Computed values

crystal	space group	functional	calculated E<sub>g</sub> [eV]
Sr<sub>2</sub>ZnAsP	Cmc2<sub>1</sub>	HSE06	1.46
Cu<sub>3</sub>NbO<sub>4</sub>	I-42m	HSE06	1.37